First-principles data

When Cd2MnNbO6 [C2/m, No. 12] is calculated with r2SCAN+U, the calculated minimum direct energy gap is 1.51 eV.

When Pt2TiZn2 [Cmmm, No. 65] is calculated with r²SCAN, the R at λ = 450 nm is 44 %, the R at λ = 550 nm is 46 %, the R at λ = 633 nm is 54 % and the R at λ = 650 nm is 55 %.